Simulation summary

crystal, symmetry, case, method, remark, result
cubic TiC, Fm3̄m, Ti-site Zn, RPBE on r2SCAN geometries, not checked against measurements, solution energy (against bulk Zn and bulk Ti) 6.12 eV
cubic WN, Pm3̄m, N-site Al, RPBE on r2SCAN geometries, not checked against measurements, solution energy (against bulk Al and N2) 0.90 eV
excess Rh atom in non-crystalline TaN, -, "relaxed from the largest voids, site-averaged", PBEsol on r2SCAN geometries, not checked against measurements; a learned potential made the glass, solution energy (against bulk Rh) 0.18 eV
cubic Al₃Sc, Pm3̄m, "Al-site Hf, chemical-potential range limited by precipitation of the pure elements or by vacancies forming spontaneously, without other compounds as competing phases", r2SCAN, not checked against measurements, "solution energy (Al-rich, Hf from bulk Hf) 1.24 eV; solution energy (Sc-rich, Hf from bulk Hf) 0.58 eV"
an extra K atom in amorphous SiBCN with 8% H, -, "charge +1, Fermi level at mid-gap, mean over cells' lowest sites", DD-PBE0 on r2SCAN geometries, not checked against measurements; the glass is a bond-switching model; the guest binds to a flaw of the glass in some cells; the glass settled further in some cells, solution energy (against a free K atom) -2.50 eV
hexagonal Os, P6₃/mmc, substitutional Si, r2SCAN, not checked against measurements, solution energy (against bulk Si) 0.54 eV
Ni3Si, Pm-3m, "N trapped at a vacancy of Si, N next to 1 Si and 4 Ni, including the vacancy's formation, N taken from N2 gas, removed Si referred to the pure element", RPBE on rescaled r2SCAN geometries, not checked against measurements, solution energy (without zero-point energy) 4.56 eV; solution energy (with zero-point energy from r2SCAN) 4.60 eV
amorphous carbon-doped silicon oxide (SiCOH) with a methyl/Si molar ratio of unity (represented by Si₂₂C₂₂O₃₃H₆₆), -, "one HCl molecule, at the minimum-energy site of one simulation cell, centre 1.41 Å from the closest atom of the guest-free glass, closest contact H···O = 1.78 Å", rev-vdW-DF2 on r2SCAN+rVV10 geometries, not checked against measurements; the glass is a bond-switching model, "solution energy (from the free gas, negative if bound) -0.38 eV"
amorphous Si₄O₅N₂ network, -, "one Ne atom, at the minimum-energy site of one simulation cell, centre 3.2 Å from the closest atom of the guest-free glass, closest contact Ne···O = 3.20 Å", rev-vdW-DF2 on r2SCAN+rVV10 geometries, not checked against measurements; a learned potential made the glass, "solution energy (from the free gas, negative if bound) -0.12 eV"
hydrogenated amorphous carbon (a-C:H) with 36% H (modelled as C96H54), -, "one Ne atom, at one cell's lowest site, centred 2.42 Å from the nearest atom of the undisturbed glass, closest contact Ne to H 2.48 Å", rev-vdW-DF2 on r2SCAN+rVV10 geometries, not checked against measurements; the glass is a bond-switching model, "solution energy (from the free gas, negative if bound) -0.06 eV"
excess Na atom in non-crystalline Si₃N₄, -, "q = +1, midgap Fermi level, mean over the most stable site in each supercell", r2SCAN+rVV10 on r2SCAN geometries, not checked against measurements; a learned potential made the glass; the guest binds to a flaw of the glass in some cells, solution energy (against bulk Na) -1.06 eV; solution energy (against a free Na atom) -2.19 eV
cubic RuAl, Pm3̄m, "N at a vacancy trap on the Al sublattice, N with 1 Al and 4 Ru neighbors, one Ru leaving its site to form the antisite Ru_Al, incl. vacancy formation, μ_N from NH₃ consumed and H₂ released, μ_Al from pure Al", RPBE on rescaled r2SCAN geometries, not checked against measurements, solution energy (without zero-point energy) 4.77 eV; solution energy (with zero-point energy from r2SCAN) 4.38 eV
orthorhombic NiSi, Pnma, "N at a vacancy trap on the Ni sublattice, 3 Si and 1 Ni around the N atom, energy to form the vacancy counted, N₂ gas as the N source, removed Ni placed in a pure Ni reservoir", r2SCAN, not checked against measurements, solution energy (without zero-point energy) 1.97 eV; solution energy (with zero-point energy) 2.01 eV
an extra Ca atom in hydrogenated amorphous carbon (a-C:H) with 36% H, -, "charge 0, mean over cells' lowest sites", DD-PBE0 on r2SCAN geometries, not checked against measurements; the glass is a bond-switching model; the glass settled further in some cells; charge or spin leaves the guest in some cells; an electronic state is unsure, solution energy (against a free Ca atom) -0.77 eV
orthorhombic TiSi₂, Fddd, "N at a vacancy trap on the Ti sublattice, N adjacent to 2 Si, relative to the defect-free crystal and gas-phase N₂, pure Ti as reservoir for the removed Ti", r2SCAN+rVV10 on rescaled r2SCAN geometries, not checked against measurements, solution energy (without zero-point energy) 4.03 eV; solution energy (with zero-point energy from r2SCAN) 4.05 eV
B- and P-doped silica glass with B:P:Si = 3:2:14 (simulated as Si₂₈B₆P₄O₇₅), -, "one He atom, at the minimum-energy site of one simulation cell, centre 2.98 Å from the closest atom of the guest-free glass, closest contact He···O = 2.98 Å", rev-vdW-DF2 on r2SCAN+rVV10 geometries, not checked against measurements; the glass is a bond-switching model, "solution energy (from the free gas, negative if bound) -0.05 eV"
cubic ZrC, Fm3̄m, "C-site Ru, chemical-potential range limited by precipitation of the pure elements or by vacancies forming spontaneously, without other compounds as competing phases", optB86b-vdW on r2SCAN geometries, not checked against measurements, "solution energy (Zr-rich, Ru from bulk Ru) 5.10 eV; solution energy (C-rich, Ru from bulk Ru) 6.29 eV"
RhAl, Pm-3m, "Cl trapped at a vacancy of Rh, Cl next to 8 Al and 5 Rh, including the vacancy's formation, Cl taken from HCl with release of H2, removed Rh referred to the pure element", r2SCAN+rVV10 on rescaled r2SCAN geometries, not checked against measurements, solution energy (without zero-point energy) 5.65 eV; solution energy (with zero-point energy from r2SCAN) 5.63 eV
tetragonal CuAl₂, I4/mcm, "C at an interstitial site, minimum-energy position, 4 Al around C, diamond as the C source", r2SCAN+rVV10 on rescaled r2SCAN geometries, not checked against measurements, solution energy (without zero-point energy) 1.15 eV
cubic Ir, Fm3̄m, "S at an interstitial site, energetically preferred site, S with 6 neighboring Ir, referenced to S₂ gas", r2SCAN, "not checked against measurements; the small cell strains the interstitial, raising its energy", solution energy (without zero-point energy) 4.44 eV; solution energy (with zero-point energy) 4.51 eV
NiAl, Pm-3m, "Mn on Ni's site, rich limits set by the pure elements or spontaneous vacancies, ignoring other compounds", PBEsol on r2SCAN geometries, not checked against measurements, "solution energy (Ni-rich, Mn from bulk Mn) 1.32 eV; solution energy (Al-rich, Mn from bulk Mn) 0.20 eV"
cubic TiN, Fm3̄m, "Ti-site Cu, chemical-potential range limited by precipitation of the pure elements or by vacancies forming spontaneously, without other compounds as competing phases", optB86b-vdW on r2SCAN geometries, not checked against measurements, "solution energy (Ti-rich, Cu from bulk Cu) 3.82 eV; solution energy (N-rich, Cu from bulk Cu) 1.31 eV"
hexagonal Pd₂Si, P6̄2m, "N at a vacancy trap on the Pd sublattice, lowest-energy V_Pd site, N neighbors: 2 Si, incl. E_f(V_Pd), μ_N from N₂(g), μ_Pd from pure Pd", r2SCAN+rVV10 on rescaled r2SCAN geometries, not checked against measurements, solution energy (without zero-point energy) 2.97 eV; solution energy (with zero-point energy from r2SCAN) 2.97 eV
"Li_i in CDO (SiCOH), CH3/Si = 2/3", -, "q = +1, midgap Fermi level, mean over the most stable site in each supercell", HSE06 on r2SCAN geometries, not checked against measurements; the glass is a bond-switching model, solution energy (against a free Li atom) -3.28 eV